tetragonal Ru$_{2}$NiB$_{2}$ (space group No. 127), neutral V$_{B}$ center, 40-atom cell, μ$_{i}$ = μ$_{i}$(pure element); r2SCAN; defect formation energy 0.64 eV
ScNbCo4 (space group F-43m), neutral Sc vacancy, 24-atom cell, from the pure elements; PBEsol; defect formation energy 2.62 eV
monoclinic ordered Ta$_{0.25}$Nb$_{0.75}$As$_{0.125}$P$_{0.875}$ (space group No. 6), neutral Ta$_{Nb}$ center (site 2 of 6), 32-atom cell, μ$_{i}$ = μ$_{i}$(pure element); SevenNet-0 (machine-learned potential); defect formation energy 0.13 eV
monoclinic GaB$_{3}$N$_{2}$P$_{2}$ (space group No. 8), neutral Ga$_{P}$ center (next to 3 B), 32-atom cell, μ$_{i}$ = μ$_{i}$(pure element); r2SCAN+SOC (remark: doubtful: it includes the strain energy of another functional's geometry); defect formation energy 1.35 eV